Simulation summary

formula & case & theory & remark & C_Q (e²qQ/h) of ¹⁷O [MHz] \\
\hline
amorphous Ga-Zn oxide (Ga:Zn = 1:2) & O atom (bonded to 1 Ga and 3 Zn; 3.14 Å from the defect) at an O vacancy holding one H (charge +1; as H on metal; the missing O was bonded to 1 Ga and 3 Zn; nearest metals Ga at 1.9 Å, Zn at 2.0 Å, Zn at 2.5 Å, Zn at 2.6 Å and Zn at 3.5 Å) & LAK on r2SCAN geometries & such values missed their lab check; a learned potential made the glass & -3.30 \\